Simulation summary

We ran DFT-LDA on RbAg3Cl4 (Pm-3m) and found that its K0 is 49 GPa. When ZrNbN2 (P-6m2) is calculated with revPBE, the E_form is -1.44 eV/atom. We ran r²SCAN on epsilon-HfH2 and found that its product of resistivity and electron mean free path in the ab plane is 19.15 10⁻¹⁶ Ω m² and its bulk resistivity × MFP, c direction is 18.55 10⁻¹⁶ Ω m². When A15 V3Pt is calculated with GGA-PBEsol, the lowest zone-centre optic mode frequency (negative when imaginary) is 92.89 1/cm.